We ran r2SCAN molecular dynamics on the recoil ejection of Br from the surface of aminated monoclinic HfO2(001), with 3.8 bridging NH2 and 3.8 bridging OH per nm², then modified (NH2 replaced by Br: 2.8 per nm²) (outward normal impulse on the bromine atom, bound to the surface via 2 hafnium neighbors and recessed 0.15 Å from the highest atom, recoil energy 5.984 eV, one trajectory in a 1.06 nm² cell at 0 K) and found that its force pulling the Br back (at 14.8 fs) is 1.55 eV/Å, its force pulling the Br back (at 28.3 fs) is 1.52 eV/Å, its force pulling the Br back (at 43.3 fs) is 1.31 eV/Å, its force pulling the Br back (at 61.3 fs) is 1.01 eV/Å, its force pulling the Br back (at 79.3 fs) is 0.83 eV/Å and its force pulling the Br back (at 98.8 fs) is 0.67 eV/Å.
We ran r2SCAN ΔSCF on r2SCAN+rVV10 geometries on a Ti atom (bonded to 4 O) of intact adsorbed Ti(OiPr)4 on bare Mo(110) surface (adsorption density 0.65 nm⁻²) (remark: not checked against measurements; less sure for a transition metal in a compound) and found that its core-level Ti 2p3/2 binding-energy shift (relative to Ti bonded to 4 O in gaseous Ti(OiPr)4, after adding the adsorbate-free surface's work function) is -2.16 eV, its initial-state part of the Ti 2p3/2 shift (relative to Ti bonded to 4 O in gaseous Ti(OiPr)4, after adding the adsorbate-free surface's work function) is 1.40 eV and its final-state (screening) part of the Ti 2p3/2 shift (relative to Ti bonded to 4 O in gaseous Ti(OiPr)4, after adding the adsorbate-free surface's work function) is -3.56 eV.
When aqueous Si-N scission with the H₃PO₄/H₃O⁺ pair as the etchant (Si(CH₃)₃-NHSiH₃ cluster for SiCN) (3 additional explicit water molecules, 1 M preassociated etchant, direct pathway without adduct formation) is calculated with ωB97M-V/SMD//B3LYP-D4 (remark: this method missed its lab check; the change with temperature is unreliable; ωB97M-V's Si-N barriers are far below those from measured etch rates), the Gibbs energy barrier at 80 °C (largest rise from the reactants or any minimum reached first) is 29.7 kJ/mol, the log10 of the Eyring rate per bond in s⁻¹ (80 °C, 1 mol/L of preassociated etchant) is 8.5, the Gibbs energy barrier at 160 °C (largest rise from the reactants or any minimum reached first) is 45.6 kJ/mol and the log10 of the Eyring rate per bond in s⁻¹ (160 °C, 1 mol/L of preassociated etchant) is 7.5.
We ran r2SCAN+rVV10 on the band of the bend of OH bonded to Si (mixed with the Si-O stretch of OH bonded to Si; motion of the slab's own bonds; one mode per cell) at the reacting site before the step O-H* + SiMe3(NMe2) → O-SiMe3* + HNMe2 on Si₀.₅Ge₀.₅(100) with each dimer bearing OH at its Si end and H at its Ge end, on alternating sides from dimer to dimer along the row (1.2 nm² supercell) (remark: one random arrangement of the alloy) and found that its share of the named motion in the band is 42 %.